Simulation summary

At the HSE06 hybrid DFT level, a freestanding sheet of Sn<sub>3</sub>H (bromine replacing the outermost hydrogen) shows a vacuum work function of 6.11 eV.